the reaction Al(C2H5)* + H* → Al* + C2H6* on Al/Sc-terminated Al3Sc(111) by harmonic transition-state theory on r2SCAN+rVV10//rev-vdW-DF2 (remark: the same calculation in rev-vdW-DF2 missed its lab check on barriers) -> log10 of the forward reaction rate per site in s⁻¹ at unit coverages and 200 °C -7.4, log10 of the forward reaction rate per site in s⁻¹ at unit coverages and 300 °C -3.8, log10 of the forward reaction rate per site in s⁻¹ at unit coverages and 400 °C -1.2, 300 °C reverse rate constant per site at unit coverages, log10(k/s⁻¹) -2.0
SiHCl$_{3}$(a) → SiHCl$_{2}$(a) + Cl(a) on the Rh(111) facet by harmonic transition-state theory on rev-vdW-DF2 (remark: this method missed its lab check on barriers; it probably has a faster way to split) -> log10(k$_{f}$/s⁻¹) at 200 °C 9.1, log10(k$_{f}$/s⁻¹) at 300 °C 9.6, log10(k$_{f}$/s⁻¹) at 400 °C 10.0, 300 °C reverse rate constant per site at unit coverages, log10(k/s⁻¹) -4.7, log10 of the fraction of gas-phase collisions with the surface that lead to reaction at 300 °C -1.8
splitting of Ti(NH)Br$_{3}$* into TiBr$_{3}$* + NH* on the mixed nitrogen/titanium-terminated TiN(100) surface by harmonic transition-state theory on optB88-vdW//rev-vdW-DF2 (remark: the same calculation in rev-vdW-DF2 missed its lab check on barriers) -> log10(k$_{f}$/s⁻¹) at 200 °C -13.6, log10(k$_{f}$/s⁻¹) at 300 °C -8.8, log10(k$_{f}$/s⁻¹) at 400 °C -5.5, 300 °C reverse rate constant per site at unit coverages, log10(k/s⁻¹) 6.9
the reaction CHNH* → HCN* + H* on Al/Co-terminated CoAl(110) by harmonic transition-state theory on RPBE//rev-vdW-DF2 (remark: may include the slab's own magnetism) -> log10(k$_{f}$/s⁻¹) at 200 °C 1.5, log10(k$_{f}$/s⁻¹) at 300 °C 3.6, log10(k$_{f}$/s⁻¹) at 400 °C 5.1, 300 °C reverse rate constant per site at unit coverages, log10(k/s⁻¹) -1.0